Ta3Nb4Fe in P4/mmm by PBEsol → density of states within about 0.4 eV of the Fermi level 1.079 states/eV per atom, spin polarisation near the Fermi level 2.93 %, largest spin moment on one atom 1.050 μB
Sc2Ni2In, (100) thin film, ~7 Å thick, indexed on the ordered crystal's axes by vdW-DF2 → density of states within about 0.2 eV of the Fermi level 0.855 states/eV per atom
Ca2PdAu in Fm-3m, (110) face, d_slab = 12.5 Å by r²SCAN+SOC → work function 2.82 eV
Ca3InO in Pm-3m by MACE-MPA-0 (machine-learned potential) → bulk modulus 50 GPa
OII-HfO2, In_{Hf} center, 1 of 8 replaced by PET-OMat-S (machine-learned potential) → substitution energy 7.70 eV
Ta2RuNiSi2 in R3m, (11-20) face, d_slab = 10.2 Å by HSE06 → electron affinity 4.24 eV
Zr3Ag in Pm-3n, Cd substituting for Ag, 1 in 8 by AM05 (remark: doubtful: it includes the strain energy of another functional's geometry) → substitution energy -0.27 eV
Pd3Cu2Au3 in Amm2 by r2SCAN → energy of formation -0.11 eV/atom
wurtzite-derived ZnSiN2, Pd_{Si} center, 1 of 8 replaced by PBEsol → net spin moment of the cell 2 μB, largest spin moment on one atom 0.636 μB
Hf4Ti2Al3C3 in C2/c by HSE06 → energy of formation -0.80 eV/atom
Au7Cu2 in P-31m, Pt_{Au} center (next to 6 Au and 6 Cu), 1 of 21 replaced by r²SCAN+SOC (remark: doubtful: it includes the strain energy of another functional's geometry) → substitution energy -0.18 eV
ScSbSe in P4/nmm, (110) face, d_slab = 8.0 Å by HISS → density of states within about 0.2 eV of the Fermi level 0.312 states/eV per atom
Ti3Fe3As2P in P-6 by optB88-vdW (remark: doubtful: it includes the strain energy of another functional's geometry) → energy of formation -0.73 eV/atom
ZrCrB in P4/nmm, (001) face, d_slab = 13.4 Å by SCAN+rVV10 → density of states within about 0.2 eV of the Fermi level 0.629 states/eV per atom
CaZnIn5 in P4/mmm, Na_{Ca} center, 1 of 4 replaced by r²SCAN+SOC → density of states within about 0.4 eV of the Fermi level 0.407 states/eV per atom
quadruple perovskite YMn3Al4O12, Ni_{Mn} center, 1 of 6 replaced by PBEsol+U (remark: not the ground state) → calculated gap between filled and empty levels 1.476 eV
SrZnGa in P63/mmc by PET-OMat-S (machine-learned potential) (remark: doubtful: it relaxed to a cell whose proportions differ from the given one's by over 8%) → bulk modulus 35 GPa
Mg5CuO6 in C2/m, Ag_{Cu} center, 1 of 4 replaced by PBEsol → substitution energy 1.45 eV
Cu2Ni5 in C2/m by LDA (remark: doubtful: it includes the strain energy of another functional's geometry) → energy of formation 0.06 eV/atom
wolframite-type MgMoO4 in P2/c, Si substituting for O (next to 1 Mg and 2 Mo), 1 in 16 by PBEsol (remark: doubtful: the cell isn't fully relaxed) → substitution energy 4.17 eV
SrH12O6Cl2 in P321, Se_{Cl} center, 1 of 4 replaced by HISS (remark: doubtful: the cell isn't fully relaxed) → calculated widest gap near the Fermi level 2.792 eV, calculated gap between filled and empty levels 2.654 eV, net spin moment of the cell 1 μB, largest spin moment on one atom 0.539 μB
YZnRhGe2 in I-4m2, (100) face, d_slab = 6.0 Å by HSE06 → work function 4.26 eV
MgLaNO in Pca21, (100) face, d_slab = 5.7 Å by r²SCAN+D3(BJ)-ATM → electron affinity 1.49 eV
AlAs in P42/mnm by HSE06 → calculated widest gap near the Fermi level 2.075 eV, calculated gap between filled and empty levels 2.075 eV; vs experiment: AlAs (cubic, F-43m): band gap 2.16 eV (indirect)
VW in P4/nmm, (101) face, d_slab = 8.2 Å by LDA → work function 4.46 eV
Zn2OS in I-42d, (110) face, d_slab = 8.7 Å by PBEsol → electron affinity 4.31 eV
AgZnGa in P3m1, Ge_{Ga} center, 1 of 9 replaced by r2SCAN (remark: doubtful) → density of states within about 0.4 eV of the Fermi level 0.322 states/eV per atom
La2Rh3Ge in R-3m by r2SCAN → lattice constant a 5.726 Å, lattice constant c 12.02 Å
Bi4Se3SCl4 in Pm by PET-OMat-S+D3(BJ) (machine-learned potential) → volume 27.1 Å³/atom
Hf4TiVN4 in Cm by SevenNet-0 (machine-learned potential) → volume 13.0 Å³/atom
BaSrZn2 in R3m, neutral Va_{Ba} center, 28-atom simulation cell, with respect to the elemental phases by PBEsol → defect formation energy 1.65 eV
Ta2W2MoS10 in Cm, ultrathin sheet, 1-layer by r²SCAN+D3(BJ) → mean distance to the nearest neighbour 2.420 Å, height between the outermost atoms 3.165 Å, lattice constant a 3.236 Å, lattice constant b 28.04 Å